We ran r²SCAN on V<sub>2</sub>TcFe (#225) and found that its rms Fermi velocity is 3.99 10⁵ m/s.

We ran r²SCAN on Y<sub>2</sub>Au<sub>6</sub>Cd (#71) and found that its rms Fermi velocity is 7.09 10⁵ m/s, its plasma frequency along the a axis is 3.80 eV, its unscreened plasma frequency along b is 4.83 eV and its unscreened plasma frequency along c is 5.26 eV.

We ran r²SCAN on TaO<sub>2</sub> (#225) and found that its rms Fermi velocity is 1.77 10⁵ m/s, its plasma frequency along the a axis is 1.90 eV, its unscreened plasma frequency along b is 1.90 eV and its unscreened plasma frequency along c is 1.90 eV.

We ran r²SCAN on Ta4Nb2C5 (R-3m) and found that its rms Fermi velocity is 5.79 10⁵ m/s, its plasma frequency along the a axis is 4.76 eV, its unscreened plasma frequency along b is 4.76 eV and its unscreened plasma frequency along c is 3.06 eV.

When Cu<sub>2</sub>Ge<sub>2</sub>AsP<sub>3</sub> (#31) is calculated with r²SCAN, the rms Fermi velocity is 5.28 10⁵ m/s, the plasma frequency along the a axis is 4.45 eV, the unscreened plasma frequency along b is 3.23 eV and the unscreened plasma frequency along c is 3.26 eV.

We ran r²SCAN on AuHgCd<sub>2</sub> (#139) and found that its rms Fermi velocity is 14.55 10⁵ m/s, its plasma frequency along the a axis is 8.59 eV, its unscreened plasma frequency along b is 8.59 eV and its unscreened plasma frequency along c is 8.68 eV.

When hexagonal HfB<sub>2</sub> is calculated with r²SCAN, the rms Fermi velocity is 10.34 10⁵ m/s, the plasma frequency along the a axis is 4.92 eV, the unscreened plasma frequency along b is 4.92 eV and the unscreened plasma frequency along c is 4.72 eV.

We ran r²SCAN on Ir<sub>2</sub>Ga<sub>3</sub> (#60) and found that its rms Fermi velocity is 3.50 10⁵ m/s.

We ran r²SCAN on MnFe<sub>2</sub>B<sub>4</sub> (#71) and found that its rms Fermi velocity is 2.99 10⁵ m/s, its plasma frequency along the a axis is 3.26 eV, its unscreened plasma frequency along b is 2.59 eV and its unscreened plasma frequency along c is 2.01 eV.

We ran r²SCAN on Rb6BaBi7O21 (R-3) and found that its rms Fermi velocity is 4.17 10⁵ m/s, its plasma frequency along the a axis is 1.79 eV, its unscreened plasma frequency along b is 1.79 eV and its unscreened plasma frequency along c is 2.12 eV.

When B<sub>2</sub>CN (#38) is calculated with r²SCAN, the rms Fermi velocity is 5.95 10⁵ m/s, the plasma frequency along the a axis is 7.48 eV, the unscreened plasma frequency along b is 1.34 eV and the unscreened plasma frequency along c is 3.88 eV.

We ran r²SCAN on In3Se4 (R-3m) and found that its rms Fermi velocity is 8.63 10⁵ m/s, its plasma frequency along the a axis is 3.99 eV, its unscreened plasma frequency along b is 3.99 eV and its unscreened plasma frequency along c is 1.32 eV.

When Hf3Ti (P-6m2) is calculated with r²SCAN, the rms Fermi velocity is 3.00 10⁵ m/s, the plasma frequency along the a axis is 2.76 eV, the unscreened plasma frequency along b is 2.76 eV and the unscreened plasma frequency along c is 2.86 eV.

We ran r²SCAN on Cu<sub>3</sub>ZnGa<sub>3</sub> (#160) and found that its rms Fermi velocity is 11.26 10⁵ m/s, its plasma frequency along the a axis is 7.86 eV, its unscreened plasma frequency along b is 7.86 eV and its unscreened plasma frequency along c is 7.66 eV.

We ran r²SCAN on Sc<sub>2</sub>GeTe (#166) and found that its rms Fermi velocity is 5.76 10⁵ m/s, its plasma frequency along the a axis is 2.23 eV, its unscreened plasma frequency along b is 2.23 eV and its unscreened plasma frequency along c is 2.07 eV.

We ran r²SCAN on Li<sub>3</sub>Zn<sub>5</sub>Al<sub>3</sub> (#156) and found that its rms Fermi velocity is 8.18 10⁵ m/s, its plasma frequency along the a axis is 6.67 eV, its unscreened plasma frequency along b is 6.67 eV and its unscreened plasma frequency along c is 4.98 eV.